First-principles data

Experimentally, NaNbO3 (orthorhombic, Pbcm) has a formation enthalpy of -1287 kJ/mol (298 K). With DFT (r2SCAN), we obtain for N-phase NaNbO$_{3}$ a formation energy of -2.74 eV/atom.
Calculations on CdNiO$_{2}$ [R$\bar{3}$m, #166] with DFT (PBEsol) (remark: doubtful: it includes the strain energy of another functional's geometry) yield a formation energy of -0.77 eV/atom.
Calculations on C$_{3}$MoNb$_{2}$Ta [R3m, #160] with BLYP (remark: doubtful: it includes the strain energy of another functional's geometry) yield a formation energy of -0.55 eV/atom.
With PET-OMat-S (machine-learned potential), we obtain for B$_{5}$Hf$_{4}$Ti [Immm, #71] a formation energy of -0.39 eV/atom.